{"compound": "bare Ru(0001)", "system": "Cl atom (bonded to Si, and to Ru of the surface) of intact adsorbed SiCl2, coverage 0.99 per nm²", "method": "PBEsol ΔSCF on r2SCAN+rVV10 geometries", "remark": "not checked against measurements; at best metastable, as a reacted form is lower", "core-level Cl 2p3/2 binding-energy shift (relative to Cl bonded to Si in gaseous SiCl2, after adding the adsorbate-free surface's work function) [eV]": -2.22}
{"compound": "amorphous Al2O3 with 7.2 F per nm²", "system": "Cl atom (bonded to Ta; Cl-Ta 2.33 Å) of intact adsorbed TaCl5, coverage 0.90 per nm²", "method": "HSE06 ΔSCF on r2SCAN+rVV10 geometries", "remark": "not checked against measurements; one small patch, and a learned potential made the glass; the surface is metastable, as it has a lower form; a bond of the surface opens", "core-level Cl 2p3/2 binding-energy shift (relative to Cl bonded to Ta in gaseous TaCl5, 2.27 Å from its heavy neighbour) [eV]": -1.48}
{"compound": "amorphous HfO2 with a surface fluorine density of 6.7 nm⁻²", "system": "Cl atom (in ClMoO2; bonded to Mo) of reacted MoO2Cl2 (split into ClMoO2 (on Hf and O) and Cl (on Hf)), surface concentration Γ = 0.84 nm⁻²", "method": "HSE06 ΔSCF on r2SCAN+rVV10 geometries", "remark": "not checked against measurements; one small patch, and a learned potential made the glass; the surface is metastable, as it has a lower form; other products may be lower", "core-level Cl 2p3/2 binding-energy shift (relative to Cl bonded to Mo in gaseous MoO2Cl2) [eV]": -1.12}
{"compound": "Si(100)-(2×1) with the dangling bond of every dimer atom saturated by one H", "system": "Cl atom (bonded to Ta; Cl-Ta 2.32 Å; one of 4 alike) of intact adsorbed TaCl5, surface concentration Γ = 0.85 nm⁻²", "method": "r2SCAN ΔSCF on r2SCAN+rVV10 geometries", "remark": "not checked against measurements", "core-level Cl 2p3/2 binding-energy shift (relative to Cl bonded to Ta in gaseous TaCl5, 2.27 Å from its heavy neighbour) [eV]": -2.42, "initial-state part of the Cl 2p3/2 shift (relative to Cl bonded to Ta in gaseous TaCl5, 2.27 Å from its heavy neighbour) [eV]": -1.00, "final-state (screening) part of the Cl 2p3/2 shift (relative to Cl bonded to Ta in gaseous TaCl5, 2.27 Å from its heavy neighbour) [eV]": -1.42}
{"compound": "bare AlN (10-10) substrate", "system": "Cl atom (bonded to Al of the surface) of reacted SiCl4 (split into Cl3Si (on Al and N) and Cl (on Al)), surface concentration Γ = 1.08 nm⁻²", "method": "PBEsol ΔSCF on r2SCAN+rVV10 geometries", "remark": "not checked against measurements; other products may be lower", "core-level Cl 2p3/2 binding-energy shift (relative to Cl bonded to Si in gaseous SiCl4) [eV]": -3.08}
{"compound": "CoSi2(111) (bare, Si-Co-Si termination)", "system": "Cl atom (bonded to Zr, and to Si of the surface; one of 2 alike) of intact adsorbed ZrCl4, surface concentration Γ = 0.91 nm⁻²", "method": "RPBE ΔSCF on r2SCAN+rVV10 geometries", "remark": "not checked against measurements; at best metastable, as a reacted form is lower", "core-level Cl 2p3/2 binding-energy shift (relative to Cl bonded to Zr in gaseous ZrCl4, after adding the adsorbate-free surface's work function) [eV]": -2.06}
{"compound": "pristine Ir(111)", "system": "Cl atom (in Cl2In; bonded to In) of reacted InCl3 (split into Cl2In (on Ir) and Cl (on Ir)), surface concentration Γ = 0.98 nm⁻²", "method": "RPBE ΔSCF on r2SCAN+rVV10 geometries", "remark": "not checked against measurements; other products may be lower; a charge-transfer final state, so the main line may lie higher", "core-level Cl 2p3/2 binding-energy shift (relative to Cl bonded to In in gaseous InCl3, after adding the adsorbate-free surface's work function) [eV]": -2.54}
{"compound": "SiO2(101) (α-cristobalite, single SiOH: 4.9 nm⁻²)", "system": "Cl atom (in CH3Cl2HfO; bonded to Hf; Cl-Hf 2.34 Å) of the adsorbed product of the step O-HfCl3* + MeOH → O-HfCl2(OMe)* + HCl (earlier: HfCl4 binds at O-H and loses Cl as HCl), surface concentration Γ = 0.61 nm⁻²", "method": "r2SCAN ΔSCF on r2SCAN+rVV10 geometries", "remark": "not checked against measurements; the product may have lower forms", "core-level Cl 2p3/2 binding-energy shift (relative to Cl bonded to Hf in gaseous HfCl4) [eV]": -1.71, "initial-state part of the Cl 2p3/2 shift (relative to Cl bonded to Hf in gaseous HfCl4) [eV]": -1.17, "final-state (screening) part of the Cl 2p3/2 shift (relative to Cl bonded to Hf in gaseous HfCl4) [eV]": -0.54}
{"compound": "β-Si3N4(0001) with 6.0 NH2 and 6.0 NH per nm²", "system": "Cl atom (bonded to Nb; accepting 2 H bonds from N; one of 5 alike) of intact adsorbed NbCl5, coverage 0.67 per nm²", "method": "HSE06 ΔSCF on r2SCAN+rVV10 geometries", "remark": "not checked against measurements; less sure, as electrons probably drifted into a level that the hole pulls down", "core-level Cl 2p3/2 binding-energy shift (relative to Cl bonded to Nb in gaseous NbCl5, 2.32 Å from its heavy neighbour) [eV]": -2.31}
{"compound": "pristine Mo(110)", "system": "Cl atom (bonded to 3 Mo of the surface; one of 3 alike) of reacted MoOCl4 (split into ClMoO (on Mo) and 3 × Cl (on Mo)), surface concentration Γ = 0.89 nm⁻²", "method": "r2SCAN ΔSCF on r2SCAN+rVV10 geometries", "remark": "not checked against measurements; other products may be lower", "core-level Cl 2p3/2 binding-energy shift (relative to Cl bonded to Mo in gaseous MoOCl4, after adding the adsorbate-free surface's work function) [eV]": -1.84, "initial-state part of the Cl 2p3/2 shift (relative to Cl bonded to Mo in gaseous MoOCl4, after adding the adsorbate-free surface's work function) [eV]": 0.51, "final-state (screening) part of the Cl 2p3/2 shift (relative to Cl bonded to Mo in gaseous MoOCl4, after adding the adsorbate-free surface's work function) [eV]": -2.35}
{"compound": "bare NiSi(010), in the setting Pnma, whose b is the shortest axis", "system": "Cl atom (bonded to Si, and to Si of the surface) of intact adsorbed SiMeCl3, coverage 0.89 per nm²", "method": "RPBE ΔSCF on r2SCAN+rVV10 geometries", "remark": "not checked against measurements; the thin slab distorts; the surface is metastable, as it has a lower form; at best metastable, as a reacted form is lower", "core-level Cl 2p3/2 binding-energy shift (relative to Cl bonded to Si in gaseous SiMeCl3, after adding the adsorbate-free surface's work function) [eV]": -1.95}
{"compound": "bare, unpassivated (101) surface of the anatase polymorph of TiO2", "system": "Cl atom (bonded to Ti of the surface; one of 2 alike) of the adsorbed product of the step HfCl3* → HfCl2* + Cl* (earlier: HfCl4 dissociates at its bond to Cl), surface concentration Γ = 0.86 nm⁻²", "method": "PBEsol ΔSCF on r2SCAN+rVV10 geometries", "remark": "not checked against measurements; the product may have lower forms", "core-level Cl 2p3/2 binding-energy shift (relative to Cl bonded to Hf in gaseous HfCl4) [eV]": -2.99}
{"compound": "a-InGaZnO4 with OH coverage of 6.9 nm⁻²", "system": "Cl atom (in Cl3Ti; bonded to Ti, and to Ga of the surface) of the adsorbed product of the step O-H* + TiCl4 → O-TiCl3* + HCl, surface concentration Γ = 0.86 nm⁻²", "method": "HSE06 ΔSCF on r2SCAN+rVV10 geometries", "remark": "not checked against measurements; one small patch, and a learned potential made the glass; the surface is metastable, as it has a lower form; the product may have lower forms", "core-level Cl 2p3/2 binding-energy shift (relative to Cl bonded to Ti in gaseous TiCl4) [eV]": -1.85}
{"compound": "bare TiN (100) substrate", "system": "Cl atom (bonded to Ti of the surface) of the adsorbed product of the step SiMe3Cl → SiMe3* + Cl*, surface concentration Γ = 0.86 nm⁻²", "method": "r2SCAN ΔSCF on r2SCAN+rVV10 geometries", "remark": "not checked against measurements; the product may have lower forms", "core-level Cl 2p3/2 binding-energy shift (relative to Cl bonded to Si in gaseous SiMe3Cl, after adding the adsorbate-free surface's work function) [eV]": -4.37, "initial-state part of the Cl 2p3/2 shift (relative to Cl bonded to Si in gaseous SiMe3Cl, after adding the adsorbate-free surface's work function) [eV]": -1.94, "final-state (screening) part of the Cl 2p3/2 shift (relative to Cl bonded to Si in gaseous SiMe3Cl, after adding the adsorbate-free surface's work function) [eV]": -2.43}
{"compound": "adsorbate-free Ge(100) with buckled Ge-Ge dimers in a p(2×2) arrangement", "system": "Cl atom (bonded to Ge of the surface) of reacted SiH2Cl2 (split into ClH2Si (on Ge) and Cl (on Ge)), surface concentration Γ = 0.78 nm⁻²", "method": "PBEsol ΔSCF on r2SCAN+rVV10 geometries", "remark": "not checked against measurements; other products may be lower", "core-level Cl 2p3/2 binding-energy shift (relative to Cl bonded to Si in gaseous SiH2Cl2) [eV]": -3.35}
{"compound": "pristine Co(0001)", "system": "Cl atom (bonded to Hf, and to 2 Co of the surface; one of 2 alike) of intact adsorbed HfCl4, surface concentration Γ = 1.19 nm⁻²", "method": "RPBE ΔSCF on r2SCAN+rVV10 geometries", "remark": "not checked against measurements", "core-level Cl 2p3/2 binding-energy shift (relative to Cl bonded to Hf in gaseous HfCl4, after adding the adsorbate-free surface's work function) [eV]": -2.32}
{"compound": "hydroxylated MgO(111), with 13.1 bridging OH per nm²", "system": "Cl atom (bonded to Al; accepting an H bond from O; one of 3 alike) of intact adsorbed AlCl3, coverage 1.09 per nm²", "method": "PBEsol ΔSCF on r2SCAN+rVV10 geometries", "remark": "not checked against measurements", "core-level Cl 2p3/2 binding-energy shift (relative to Cl bonded to Al in gaseous AlCl3) [eV]": -5.81}
{"compound": "pristine Cu(111)", "system": "Cl atom (bonded to 3 Cu of the surface; one of 3 alike) of reacted AsCl3 (split into As (on Cu) and 3 × Cl (on Cu)), surface concentration Γ = 1.14 nm⁻²", "method": "PBEsol ΔSCF on r2SCAN+rVV10 geometries", "remark": "not checked against measurements; other products may be lower", "core-level Cl 2p3/2 binding-energy shift (relative to Cl bonded to As in gaseous AsCl3, after adding the adsorbate-free surface's work function) [eV]": -2.72}
{"compound": "hydroxylated bixbyite Y2O3(111), with 3.1 bridging OH per nm²", "system": "Cl atom (in Cl3Hf; bonded to Hf, and to Y of the surface; accepting an H bond from O) of the adsorbed product of the step O-H* + HfCl4 → O-HfCl3* + HCl, coverage 0.52 per nm²", "method": "PBEsol ΔSCF on r2SCAN+rVV10 geometries", "remark": "not checked against measurements; the product may have lower forms", "core-level Cl 2p3/2 binding-energy shift (relative to Cl bonded to Hf in gaseous HfCl4) [eV]": -3.94}
{"compound": "bare Rh(111)", "system": "Cl atom (in Cl3Si; bonded to Si) of reacted SiCl4 (split into Cl3Si (on Rh) and Cl (on Rh)), coverage 1.01 per nm²", "method": "RPBE ΔSCF on r2SCAN+rVV10 geometries", "remark": "not checked against measurements; other products may be lower", "core-level Cl 2p3/2 binding-energy shift (relative to Cl bonded to Si in gaseous SiCl4, after adding the adsorbate-free surface's work function) [eV]": -2.50}
{"compound": "clean monoclinic ZrO2(-111) surface", "system": "Cl atom (bonded to 2 Zr of the surface; one of 2 alike) of the adsorbed product of the step HfCl3* → HfCl2* + Cl* (earlier: HfCl4 dissociates at its bond to Cl), surface concentration Γ = 0.75 nm⁻²", "method": "PBEsol ΔSCF on r2SCAN+rVV10 geometries", "remark": "not checked against measurements; the product may have lower forms", "core-level Cl 2p3/2 binding-energy shift (relative to Cl bonded to Hf in gaseous HfCl4) [eV]": -2.90}
{"compound": "bare RuAl (110) substrate", "system": "Cl atom (bonded to Sn, and to Ru of the surface; Cl-Sn 2.73 Å, Cl-surface Ru 2.48 Å) of intact adsorbed SnCl4, surface concentration Γ = 1.00 nm⁻²", "method": "r2SCAN ΔSCF on r2SCAN+rVV10 geometries", "remark": "not checked against measurements; partly dissociated, with a bond stretched by over 18%; at best metastable, as a reacted form is lower", "core-level Cl 2p3/2 binding-energy shift (relative to Cl bonded to Sn in gaseous SnCl4, after adding the adsorbate-free surface's work function) [eV]": -3.62, "initial-state part of the Cl 2p3/2 shift (relative to Cl bonded to Sn in gaseous SnCl4, after adding the adsorbate-free surface's work function) [eV]": -0.80, "final-state (screening) part of the Cl 2p3/2 shift (relative to Cl bonded to Sn in gaseous SnCl4, after adding the adsorbate-free surface's work function) [eV]": -2.82}
{"compound": "pristine W(110)", "system": "Cl atom (in ClMo; bonded to Mo, and to 2 W of the surface) of the adsorbed product of the step MoCl3* → MoCl2* + Cl* (earlier: MoCl5 dissociates at its bond to Cl, then the fragment gives Cl to the face), surface concentration Γ = 0.88 nm⁻²", "method": "PBEsol ΔSCF on r2SCAN+rVV10 geometries", "remark": "not checked against measurements; one Cl had left the Mo atom beforehand, which the equation doesn't show; the product may have lower forms", "core-level Cl 2p3/2 binding-energy shift (relative to Cl bonded to H in gaseous HCl, after adding the adsorbate-free surface's work function) [eV]": -3.58}